crystal & space group & case & theory & remark & result \\
\hline
Co$_3$Ti & - & slab cut parallel to the (0001) plane, t ≈ 8 Å, outermost Ti atoms replaced with Ta & WC & - & density of states within about 0.2 eV of the Fermi level 0.941 states/eV per atom; spin polarisation near the Fermi level -53.90 %; largest spin moment on one atom 1.165 μB \\
Ni$_4$Co$_3$Mo & No. 139 & (100) slab, thickness t = 3.5 Å & DFT-r2SCAN & - & density of states within about 0.2 eV of the Fermi level 0.952 states/eV per atom; spin polarisation near the Fermi level -24.48 %; largest spin moment on one atom 2.084 μB \\
MgLaIrSi2 & I-4m2 & - & r2SCAN+rVV10 & - & density of states within about 0.2 eV of the Fermi level 0.420 states/eV per atom \\
In$_4$GeS$_3$ & No. 59 & (100) slab, thickness t = 13.9 Å & DFT-PBEsol & - & density of states within about 0.2 eV of the Fermi level 0.239 states/eV per atom \\
Heusler AlCo$_2$Ti & - & (110) slab, thickness t = 4.1 Å & DFT-PBEsol & - & density of states within about 0.2 eV of the Fermi level 0.652 states/eV per atom; largest spin moment on one atom 0.000 μB \\
AlWTaTi & - & slab cut parallel to the (110) plane, film thickness ~12 Å & DFT (LDA) & - & density of states within about 0.2 eV of the Fermi level 0.795 states/eV per atom \\
RuIr3Co & - & (001) film, about 10 Å thick (on the ordered crystal's own axes), with Ni for the outermost Ir & HSEsol & - & density of states within about 0.2 eV of the Fermi level 0.469 states/eV per atom; spin polarisation near the Fermi level -4.44 %; largest spin moment on one atom 2.286 μB \\
Ag$_4$Mg$_2$Sr & No. 139 & (100) slab, thickness t = 10.7 Å & HISS & doubtful & density of states within about 0.2 eV of the Fermi level 0.393 states/eV per atom \\
Rh$_5$Ge$_2$Si & No. 55 & (100) slab, thickness t = 5.4 Å & r2SCAN+D3(BJ) & - & density of states within about 0.2 eV of the Fermi level 0.844 states/eV per atom \\
In$_4$AgLa$_5$ & No. 123 & (101) slab, thickness t = 10.9 Å & DFT-r2SCAN & - & density of states within about 0.2 eV of the Fermi level 1.127 states/eV per atom \\
Ag$_5$La$_4$Sr & No. 123 & - & DFT-PBEsol & - & density of states within about 0.2 eV of the Fermi level 0.985 states/eV per atom \\
Al$_2$InTi$_3$ & No. 123 & (101) slab, thickness t = 8.4 Å & DFT-r2SCAN & - & density of states within about 0.2 eV of the Fermi level 0.991 states/eV per atom \\
AlCu$_2$Ag & No. 59 & - & HSEsol & - & density of states within about 0.2 eV of the Fermi level 0.273 states/eV per atom \\
RhHf$_5$Sb$_2$ & No. 140 & (101) slab, thickness t = 9.8 Å & DFT-HSE06 & - & density of states within about 0.2 eV of the Fermi level 0.629 states/eV per atom \\
Au4Cu2Zn3 & - & (001) film, about 12 Å thick (on the ordered crystal's own axes), with Ag for the outermost Au & DFT-r2SCAN & - & density of states within about 0.2 eV of the Fermi level 0.262 states/eV per atom \\
ordered Sn$_{0.5}$Ge$_{0.25}$Si$_{0.25}$ & No. 6 & - & N12 & - & density of states within about 0.2 eV of the Fermi level 0.070 states/eV per atom \\
SrCaPdGa & Amm2 & (010) surface, 10.9 Å film & r2SCAN+SOC & - & density of states within about 0.2 eV of the Fermi level 0.626 states/eV per atom \\
Sr$_2$P & No. 166 & (11$\bar{2}$0) slab, thickness t = 8.9 Å & r2SCAN+rVV10 & - & density of states within about 0.2 eV of the Fermi level 0.300 states/eV per atom \\
AlRh$_3$ & No. 139 & (100) slab, thickness t = 5.7 Å & BEEF-vdW & - & density of states within about 0.2 eV of the Fermi level 1.187 states/eV per atom \\
Zr2S3 & C2/m & - & DFT (LDA) & - & density of states within about 0.2 eV of the Fermi level 0.480 states/eV per atom \\
PtU & No. 63 & (001) slab, thickness t = 7.9 Å & DFT-PBEsol & - & density of states within about 0.2 eV of the Fermi level 2.523 states/eV per atom; spin polarisation near the Fermi level 50.02 %; largest spin moment on one atom 1.655 μB \\
MoWTaSe$_6$ & No. 8 & - & r2SCAN-L & - & density of states within about 0.2 eV of the Fermi level 0.380 states/eV per atom \\
BaPt2Ga2 & P4/nmm & - & HISS & - & density of states within about 0.2 eV of the Fermi level 0.468 states/eV per atom \\
BaPd2SnSb & P21/m & (010) surface, 9.3 Å film & DFT-r2SCAN & doubtful & density of states within about 0.2 eV of the Fermi level 0.648 states/eV per atom \\
VNb$_4$C$_5$ & - & slab cut parallel to the (110) plane, t$_{film}$ ≈ 9 Å, surface ∥ parent {321}_cubic, outermost Nb → Mo & DFT-r2SCAN & - & density of states within about 0.2 eV of the Fermi level 0.452 states/eV per atom \\
SnZn$_3$Ca$_4$ & No. 166 & (10$\bar{1}$0) slab, thickness t = 6.0 Å & DFT-PBEsol & - & density of states within about 0.2 eV of the Fermi level 0.597 states/eV per atom \\
Sc$_3$Te$_2$Se$_2$ & No. 12 & (110) slab, thickness t = 3.7 Å & DFT-PBEsol & - & density of states within about 0.2 eV of the Fermi level 0.952 states/eV per atom \\
Pt$_5$Ru$_3$ & No. 123 & (110) slab, thickness t = 3.8 Å & DFT-r2SCAN & doubtful & density of states within about 0.2 eV of the Fermi level 1.265 states/eV per atom \\
Sc6FeZn5 & Immm & (001) surface, 13.7 Å film & DFT-HSE06 & - & density of states within about 0.2 eV of the Fermi level 0.530 states/eV per atom \\
Ga$_2$Sc$_6$N & No. 225 & (111) slab, thickness t = 5.0 Å & r2SCAN+rVV10 & - & density of states within about 0.2 eV of the Fermi level 1.216 states/eV per atom \\
Al$_2$NiPtTi$_2$ & No. 187 & (11$\bar{2}$0) slab, thickness t = 8.7 Å & r2SCAN+rVV10 & - & density of states within about 0.2 eV of the Fermi level 0.926 states/eV per atom \\
Ga$_2$PtZr$_2$ & No. 127 & (100) slab, thickness t = 6.5 Å & DFT-r2SCAN & - & density of states within about 0.2 eV of the Fermi level 0.805 states/eV per atom \\